{"compound": "bare Mo(110)", "system": "full inhibitor layer of HCOOH (bound by HCOOH → CHO2* + ½ H2), 1.54 nm² cell, 7.2 molecules per nm²", "method": "r²SCAN+rVV10", "remark": "the full layer is bonded otherwise than a lone molecule", "diameter of the widest opening once the most weakly held molecule is removed [Å]": 2.1, "fraction of the surface covered by the molecules' van der Waals spheres": 0.95, "diameter of the widest opening [Å]": 0.6, "mean height of the molecules' top atoms above the surface [Å]": 3.8}